Calculated properties

Crystal	Space group	System	Functional	Remark	Formation energy [eV]
rhombohedral In<sub>3</sub>GaAs<sub>3</sub>Sb	R3m	neutral V<sub>Ga</sub> center, 32-atom host supercell, chemical potentials taken from the elemental phases	r²SCAN	doubtful	2.73
monoclinic Ga<sub>8</sub>PAs<sub>6</sub>Sb	Pm	neutral V<sub>Ga</sub> center (site 3 of 8), 32-atom host supercell, chemical potentials taken from the elemental phases	r2SCAN+SOC	doubtful: it includes the strain energy of another functional's geometry	3.39
tetragonal RhPtPd<sub>6</sub>	P4/mmm	neutral V<sub>Rh</sub> center, 32-atom host supercell, chemical potentials taken from the elemental phases	PET-MAD-S 1.6 (machine-learned potential)	-	1.13
orthorhombic Sn<sub>5</sub>Si<sub>7</sub>	Pmm2	neutral V<sub>Si</sub> center (site 3 of 7), 24-site supercell, μ_Sn at the Sn-rich limit	mBEEF	doubtful: it includes the strain energy of another functional's geometry	2.90
trigonal ordered SnS<sub>0.8</sub>Se<sub>1.2</sub>	P3m1	neutral V<sub>S</sub> center (site 4 of 4), 45-atom host supercell, chemical potentials taken from the elemental phases	PET-OMat-S+D3(BJ) (machine-learned potential)	-	1.46
monoclinic Pb<sub>3</sub>Sn<sub>2</sub>SeTe<sub>4</sub>	Cm	neutral V<sub>Pb</sub> center (site 2 of 3), 30-atom host supercell, chemical potentials taken from the elemental phases	WC	doubtful: it includes the strain energy of another functional's geometry	1.82
orthorhombic Be<sub>2</sub>Hg<sub>2</sub>STe<sub>3</sub>	Pmm2	neutral V<sub>S</sub> center, 32-atom host supercell, chemical potentials taken from the elemental phases	GGA-PBEsol	-	1.55
trigonal Y<sub>2</sub>Cu<sub>2</sub>GeSn	P3m1	neutral V<sub>Y</sub> center (site 1 of 2), 24-atom host supercell, chemical potentials taken from the elemental phases	r²SCAN	-	3.56
monoclinic Sc<sub>6</sub>As<sub>3</sub>PS<sub>2</sub>	C2/m	neutral P<sub>As</sub> center (site 1 of 2), 36-atom host supercell, chemical potentials taken from the elemental phases	GGA-PBEsol	-	-0.34
rhombohedral Cd<sub>4</sub>Zn<sub>3</sub>S<sub>5</sub>Te<sub>2</sub>	R3m	neutral Te<sub>Zn</sub> center (site 2 of 3), 42-atom host supercell, chemical potentials taken from the elemental phases	PET-OMAD-S (machine-learned potential)	-	2.60
triclinic Rh<sub>3</sub>CoNi<sub>3</sub>Al<sub>7</sub>	P1	neutral V<sub>Ni</sub> center (next to 8 Al, 2 Co and 4 Rh), 28-atom host supercell, chemical potentials taken from the elemental phases	MACE-MPA-0 (machine-learned potential)	-	1.12
tetragonal Ba<sub>2</sub>Pd<sub>4</sub>SnSb<sub>3</sub>	P-4m2	neutral V<sub>Sb</sub> center (4-fold site), 30-atom host supercell, chemical potentials taken from the elemental phases	SevenNet-0 (machine-learned potential)	-	1.46